First-principles data

compound	symmetry	case	method	remark	defect formation energy [eV]
calcite-type InBO3	R-3c	neutral O vacancy, 40-atom cell, from the pure elements	SevenNet-0 (machine-learned potential)	-	5.45
SnSiGe2	P3m1	neutral Sn-on-Ge antisite (site 1 of 6), 36-atom cell, from the pure elements	PBE	doubtful	0.01
Ga3AlO6	R3	neutral O vacancy (site 1 of 2), 40-atom cell, from the pure elements	LDA	doubtful: it includes the strain energy of another functional's geometry	5.60
rock-salt magnesium sulphide	Fm-3m	neutral interstitial S, Mg-rich environment, 32 atoms per supercell	optB88-vdW	doubtful: it includes the strain energy of another functional's geometry	5.89
MoW2SnS8	P3m1	neutral antisite S on the W sublattice (site 1 of 2), 36-atom host supercell, chemical potentials taken from the elemental phases	PET-MAD-S 1.6 (machine-learned potential)	doubtful: it includes the strain energy of another functional's geometry	5.44
MgZn3S2Se2	P3m1	neutral Zn-on-Mg antisite, 32-atom cell, from the pure elements	r2SCAN	-	1.36
Zn4MgO5	R3m	neutral vacancy on the O sublattice (site 2 of 5), 30-atom host supercell, chemical potentials taken from the elemental phases	MACE-MPA-0 (machine-learned potential)	-	5.85
SnGeSe4	P-3m1	neutral vacancy on the Se sublattice (next to 3 Ge), 24-atom host supercell, chemical potentials taken from the elemental phases	MACE-MPA-0 (machine-learned potential)	doubtful: it includes the strain energy of another functional's geometry	0.38
WSeTe	-	neutral vacancy on the Se sublattice in a sheet, 36-atom host supercell, chemical potentials taken from the elemental phases	PBE	doubtful: it includes the strain energy of another functional's geometry	2.60
NbMoCN	P3m1	neutral Mo vacancy, 36-atom cell, from the pure elements	PET-MAD-S 1.6 (machine-learned potential)	-	1.56
Ge3Si3N8	R3	neutral vacancy on the Ge sublattice, 28-atom host supercell, chemical potentials taken from the elemental phases	PBE	doubtful: it includes the strain energy of another functional's geometry	7.26
Ge2BiSbTe5	R3m	neutral interstitial F, 36-atom host supercell, chemical potentials taken from the elemental phases	r²SCAN+rVV10	-	-2.14
MgGaAlO4	Imma	neutral H interstitial, 28-atom cell, from the pure elements	PBEsol	-	3.20
Zn3MgO4	I-42m	neutral vacancy on the Zn sublattice (site 2 of 2), 32-atom host supercell, chemical potentials taken from the elemental phases	PBEsol+D3	doubtful: it includes the strain energy of another functional's geometry	6.24
HgCdSe2	P-4m2	neutral interstitial F, 32-atom host supercell, chemical potentials taken from the elemental phases	PET-MAD-S 1.6 (machine-learned potential)	-	-2.06
TiMg2GeO6	R3	neutral interstitial Cu, 40-atom host supercell, chemical potentials taken from the elemental phases	PBEsol	doubtful	4.13
Pd2KO3	R-3m	neutral vacancy on the K sublattice, 24-atom host supercell, chemical potentials taken from the elemental phases	PBE	doubtful: it includes the strain energy of another functional's geometry	2.74
PtRuNa4Sb4	P-1	neutral antisite Pt on the Na sublattice (15-fold site), 30-atom host supercell, chemical potentials taken from the elemental phases	revTPSS	doubtful: it includes the strain energy of another functional's geometry	0.71
Ga2AlP3	I-4m2	neutral vacancy on the Al sublattice, 30-atom host supercell, chemical potentials taken from the elemental phases	SevenNet-0 (machine-learned potential)	-	3.41
Al7AsSb6	R3m	neutral vacancy on the Al sublattice (site 2 of 7), 42-atom host supercell, chemical potentials taken from the elemental phases	MACE-MPA-0 (machine-learned potential)	-	2.27
AlGa3P4	Pmm2	neutral antisite Al on the Ga sublattice (site 2 of 2), 32-atom host supercell, chemical potentials taken from the elemental phases	PBEsol	-	-0.32
Nb5Se4	I4/m	neutral interstitial Nb, Se-rich environment, 27 atoms per supercell	PBE	doubtful: it includes the strain energy of another functional's geometry	4.59
AgLi3	Fm-3m	neutral vacancy on the Ag sublattice, Li-rich environment, 32 atoms per supercell	PBEsol	-	0.32
alpha-Si3N4	P31c	neutral N vacancy (site 1 of 4), 28-atom cell, N-rich	PBE+D3(BJ)	doubtful: it includes the strain energy of another functional's geometry	5.68
Ge2Si3	R-3m	neutral interstitial F, Si-rich environment, 30 atoms per supercell	PBEsol	-	-1.78
niobium digermanide	P3_212	neutral antisite Nb on the Ge sublattice, Nb-rich environment, 27 atoms per supercell	MS2	doubtful: it includes the strain energy of another functional's geometry	0.80
SnCdCu2O4	P312	neutral vacancy on the Cu sublattice, 24-atom host supercell, chemical potentials taken from the elemental phases	r2SCAN	doubtful: it includes the strain energy of another functional's geometry	1.22
AlInHgTe4	I-4	neutral antisite Te on the In sublattice, 35-atom host supercell, chemical potentials taken from the elemental phases	PBE+D3(BJ)	-	2.26
K2PtCl6-type WRb2Cl6	-	neutral vacancy on the Rb sublattice, 36-atom host supercell, chemical potentials taken from the elemental phases	r²SCAN+SOC	doubtful: it includes the strain energy of another functional's geometry	3.19
TaSbO5	C2/m	neutral antisite Ta on the Sb sublattice, 28-atom host supercell, chemical potentials taken from the elemental phases	PBE	doubtful	-5.77
Al3InO6	R3	neutral vacancy on the In sublattice, 40-atom host supercell, chemical potentials taken from the elemental phases	MACE-MPA-0 (machine-learned potential)	-	6.93
GaTa2Sc2As	F222	neutral antisite Sc on the Ga sublattice, 36-atom host supercell, chemical potentials taken from the elemental phases	r²SCAN+D3(BJ)	doubtful: it includes the strain energy of another functional's geometry	2.59